Computed values

1. RhPt (space group #166): WC D(E) averaged from about 0.2 eV below to about 0.2 eV above EF 1.676 states/eV per atom, average Fermi velocity 4.368 10⁵ m/s
2. In3GaSbBi3 (space group #25), +1% axial strain along [100] at fixed cross-section: vdW-DF-C09 (remark: doubtful) D(E) averaged from about 0.2 eV below to about 0.2 eV above EF 0.325 states/eV per atom
3. BaSrPb2O6 (space group #123): PBEsol (remark: doubtful) D(E) averaged from about 0.2 eV below to about 0.2 eV above EF 0.112 states/eV per atom
4. TaSi2C3 (space group P3m1): rVV10 D(E) averaged from about 0.2 eV below to about 0.2 eV above EF 0.346 states/eV per atom
5. CrMoCN (space group #160): SCAN (remark: doubtful) D(E) averaged from about 0.2 eV below to about 0.2 eV above EF 0.363 states/eV per atom, average Fermi velocity 3.408 10⁵ m/s, spin polarization P close to the Fermi level -16.65 %, largest on-site spin moment 2.010 μB
6. NbMoS3Se (space group #156): r2SCAN+rVV10 D(E) averaged from about 0.2 eV below to about 0.2 eV above EF 0.439 states/eV per atom
7. HfMoN2 (space group #187): optB88-vdW D(E) averaged from about 0.2 eV below to about 0.2 eV above EF 0.429 states/eV per atom, average Fermi velocity 4.323 10⁵ m/s
8. PtCd3Se3Te (space group #123): PBE (remark: doubtful) D(E) averaged from about 0.2 eV below to about 0.2 eV above EF 0.273 states/eV per atom
9. WGa4 (space group Immm): PBEsol D(E) averaged from about 0.2 eV below to about 0.2 eV above EF 0.376 states/eV per atom
10. Cd4SeS3 (space group Pm-3m): PBEsol (remark: doubtful) D(E) averaged from about 0.2 eV below to about 0.2 eV above EF 0.075 states/eV per atom
11. Pd4SiGe3 (space group I4mm), -2.4% uniaxial strain along [100], other dimensions held: PBE+rVV10L D(E) averaged from about 0.2 eV below to about 0.2 eV above EF 0.261 states/eV per atom, E_strained − E_unstrained 7.268 meV per atom, longitudinal stress in uniaxial tension (+) or compression (−) -6.442 GPa
12. PdNi2 (space group #71), +1.5% axial strain along [001] at fixed cross-section: WC D(E) averaged from about 0.2 eV below to about 0.2 eV above EF 1.745 states/eV per atom, average Fermi velocity 2.258 10⁵ m/s, spin polarization P close to the Fermi level -82.78 %, largest on-site spin moment 0.779 μB
13. TaPdSi4 (space group #22), at 20 gigapascals: r2SCAN+rVV10 D(E) averaged from about 0.2 eV below to about 0.2 eV above EF 0.537 states/eV per atom
14. BiPTe (space group #156): LDA (VWN) D(E) averaged from about 0.2 eV below to about 0.2 eV above EF 0.061 states/eV per atom
15. CoPt2Ni (space group #65), +2% biaxial strain parallel to (010), zero out-of-plane strain: LDA D(E) averaged from about 0.2 eV below to about 0.2 eV above EF 1.416 states/eV per atom, average Fermi velocity 2.751 10⁵ m/s, spin polarization P close to the Fermi level -56.34 %, largest on-site spin moment 1.830 μB
16. NbWMo (space group #42), biaxially strained by +1.2% in the (001) plane: optB88-vdW D(E) averaged from about 0.2 eV below to about 0.2 eV above EF 0.501 states/eV per atom, average Fermi velocity 7.997 10⁵ m/s
17. MgCu2-type ScAl2, biaxially strained by +3% in the (001) plane: r2SCAN D(E) averaged from about 0.2 eV below to about 0.2 eV above EF 0.576 states/eV per atom, E_strained − E_unstrained 21.87 meV per atom, direction-averaged in-plane stress σip (positive for tension) 6.068 GPa
18. AuInB2C2 (space group #164), at 3 gigapascals: PBEsol D(E) averaged from about 0.2 eV below to about 0.2 eV above EF 0.199 states/eV per atom
19. TaNb2WGe4 (space group #160): PBE D(E) averaged from about 0.2 eV below to about 0.2 eV above EF 0.565 states/eV per atom
20. Ge2SbGaTe5 (space group #156), biaxially strained by +0.8% in the (0001) plane: PBEsol D(E) averaged from about 0.2 eV below to about 0.2 eV above EF 0.275 states/eV per atom
21. TaNbN2 (space group #187), biaxially strained by +1.2% in the (10-10) plane: revTPSS D(E) averaged from about 0.2 eV below to about 0.2 eV above EF 0.180 states/eV per atom, average Fermi velocity 4.345 10⁵ m/s
22. Hf3P2S3 (space group #189), biaxially strained by +0.5% in the (0001) plane: PBEsol D(E) averaged from about 0.2 eV below to about 0.2 eV above EF 0.146 states/eV per atom
23. HfMoCSi (space group #160): PBE D(E) averaged from about 0.2 eV below to about 0.2 eV above EF 0.406 states/eV per atom, average Fermi velocity 3.693 10⁵ m/s
24. NbZrSnO6 (space group #156), cell parameters taken from NbZrTiO6: PBE D(E) averaged from about 0.2 eV below to about 0.2 eV above EF 0.522 states/eV per atom
25. SnGe (space group #12), biaxially strained by +1.5% in the (010) plane: rSCAN D(E) averaged from about 0.2 eV below to about 0.2 eV above EF 0.424 states/eV per atom
26. TaWTiN3 (space group #8), uniaxial strain ∥ [010]: +0.5%: PBE (remark: doubtful) D(E) averaged from about 0.2 eV below to about 0.2 eV above EF 0.095 states/eV per atom
27. GeSb2S4 (space group #166), biaxially strained by +1% in the (0001) plane: optB86b-vdW D(E) averaged from about 0.2 eV below to about 0.2 eV above EF 0.399 states/eV per atom
28. BaFe2ZrO6 (space group #123): PBEsol D(E) averaged from about 0.2 eV below to about 0.2 eV above EF 0.526 states/eV per atom, spin polarization P close to the Fermi level -62.98 %, largest on-site spin moment 2.105 μB
29. LiBi2 (space group Cmcm): PBE D(E) averaged from about 0.2 eV below to about 0.2 eV above EF 0.413 states/eV per atom
30. ZrRuSi (space group P-62m), -3% biaxial strain in the (0001) plane: PBEsol D(E) averaged from about 0.2 eV below to about 0.2 eV above EF 0.474 states/eV per atom
31. γ-TiH (space group #131): PBE D(E) averaged from about 0.2 eV below to about 0.2 eV above EF 0.583 states/eV per atom, average Fermi velocity 2.431 10⁵ m/s
32. TaMoSe4 (space group #10), at 1.5 gigapascals: r2SCAN+rVV10 D(E) averaged from about 0.2 eV below to about 0.2 eV above EF 0.512 states/eV per atom